DFT results

ordered InSe0.5S0.5 (R3m, #160), sheet, 4L by PBE+D3(BJ) => mean distance to the nearest neighbour 2.598 Å, height between the outermost atoms 29.81 Å, mean spacing of the layers 8.179 Å